DFT results

Ti₂NbMo₂ intermetallic (R3̄m, rhombohedral) | r2SCAN | shear modulus 57 GPa | Young's modulus 155 GPa
Zn12SnGe5O24 (P1) | r²SCANh | formation energy -1.7 eV/atom
praseodymium cobalt germanide (PrCo₂Ge₂) (I4/mmm, tetragonal) | r2SCAN | density 7.94 g/cm³ | energy above competing phases -28 meV/atom | states at Fermi level 0.56 per eV per atom
(1 0 0) tetragonal zircon bismuth vanadate surface (I4₁/amd, tetragonal) | the study of adsorption in HSE06+D4 (starting from r²SCAN's structures) | adsorption energy of OH by HSE06+D4 2.46 eV
ordered CdTe₀.₈S₀.₂ (R3m, rhombohedral) | HSE06 | calculated least direct gap 1.13 eV
1T-zirconium disulfide | HSE06 | calculated band gap 1.6 eV [measured: band gap 1.68 eV (C6, indirect)]
HfNb₆Mo₂ intermetallic (C2/m, monoclinic) | r2SCAN | elongation of the equilibrium shape 1 | flatness of the equilibrium shape 1 | share of the equilibrium shape on its main form of face 22 % | mean surface energy of the equilibrium shape 2.39 J/m² | formation energy of a 5 nm particle 0.281 eV per atom | sphericity of the equilibrium shape 0.95
elpasolite Rb₂NaFeF₆ | r²SCAN+U | formation energy -3.0 eV/atom
tantalum oxide (Ta₃O₂) (Aem2, orthorhombic) | HSE06 | volume 14 Å³/atom
tantalum vanadium nitride (Ta₁₁VN₁₂) (R32, rhombohedral) | r2SCAN | shear modulus 255 GPa | Young's modulus 618 GPa
FeCo₃Ga₄ intermetallic (P4/mmm, tetragonal) | r2SCAN | density 8.88 g/cm³ | energy above competing phases 81 meV/atom | cohesive energy 3.91 eV/atom | states at Fermi level 0.24 per eV per atom
ordered Hf₀.₅Ti₀.₅O₂ (P2₁2₁2, orthorhombic), Fᵢ | r²SCAN, against HSE06's band edges | defect's donor level, below the conduction-band bottom 2.32 eV | defect's deepest level, from the nearer band edge 2.02 eV | defect's acceptor level, above the valence-band top 2.02 eV